Calculated properties

Task: estimate the DFT-r2SCAN result for 1:2 ordered perovskite barium calcium tantalate.
Answer: net spin moment 0.00 Bohr magnetons per atom

Q: What does DFT-r2SCAN give for lanthanum tetraboride (LaB4) (space group P4/mbm)?
A: The net spin moment is 0.00 Bohr magnetons per atom.

Task: estimate the DFT-r2SCAN result for CuGaOS (space group P21/c).
Answer: net spin moment 0.00 Bohr magnetons per atom

Task: estimate the DFT-PBEsol result for TiCr2Ni9 (space group P4/mmm).
Answer: net spin moment 0.37 Bohr magnetons per atom

Task: estimate the DFT-r2SCAN result for CsCl-type cobalt monosilicide (space group Pm-3m).
Answer: net spin moment 0.46 Bohr magnetons per atom

Task: estimate the SCAN result for scandium oxide (Sc2O3) (space group R-3c).
Answer: net spin moment 0.00 Bohr magnetons per atom

Q: What does DFT-r2SCAN give for Ca3PI3 (space group I4132)?
A: The net spin moment is 0.00 Bohr magnetons per atom.

Q: What does r²SCAN+rVV10 give for Ruddlesden–Popper Cs2PbBr4?
A: The net spin moment is 0.00 Bohr magnetons per atom.

Task: estimate the DFT-r2SCAN result for KNaS (space group Pnma).
Answer: net spin moment 0.00 Bohr magnetons per atom

Q: What does r²SCAN+U give for serrabrancaite (MnPO4·H2O)?
A: The net spin moment is 0.00 Bohr magnetons per atom.

Q: What does DFT-r2SCAN give for Zn2SiSe4 (space group I-42m)?
A: The net spin moment is 0.00 Bohr magnetons per atom.

Q: What does r²SCAN+rVV10 give for antifluorite potassium telluride?
A: The net spin moment is 0.00 Bohr magnetons per atom.

Task: estimate the DFT-r2SCAN result for LaCo2Ga5 (space group Immm) (remark: the magnetic order is undecided).
Answer: net spin moment 0.00 Bohr magnetons per atom

Q: What does DFT-r2SCAN give for LiMnIrH6 (space group F-43m)?
A: The net spin moment is 0.00 Bohr magnetons per atom.

Task: estimate the DFT-r2SCAN result for Ga2Al4O9 (space group C2/m).
Answer: net spin moment 0.00 Bohr magnetons per atom

Q: What does DFT-r2SCAN give for KPt2S3 (space group R-3m)?
A: The net spin moment is 0.00 Bohr magnetons per atom.

Q: What does r²SCAN+rVV10 give for wurtzite lithium bromide?
A: The net spin moment is 0.00 Bohr magnetons per atom.

Task: estimate the r²SCAN+rVV10 result for ReTeS (space group F-43m).
Answer: net spin moment 0.00 Bohr magnetons per atom

Task: estimate the DFT-r2SCAN result for Tm11Ir4In9 (space group Cmmm) (remark: 4f moments left out).
Answer: net spin moment 0.00 Bohr magnetons per atom

Task: estimate the DFT-r2SCAN result for Ca6Zn2N (space group Fm-3m) (remark: the magnetic order is undecided).
Answer: net spin moment 0.09 Bohr magnetons per atom

Task: estimate the DFT-r2SCAN result for Sr2SnS4 (space group P21/m).
Answer: net spin moment 0.00 Bohr magnetons per atom

Task: estimate the r²SCAN+U result for scheelite-type strontium tungstate.
Answer: net spin moment 0.00 Bohr magnetons per atom

Task: estimate the DFT-r2SCAN result for ThAu2Cd (space group Fm-3m).
Answer: net spin moment 0.00 Bohr magnetons per atom

Q: What does DFT-r2SCAN give for La2ZnPdO6 (space group P21/c)?
A: The net spin moment is 0.00 Bohr magnetons per atom.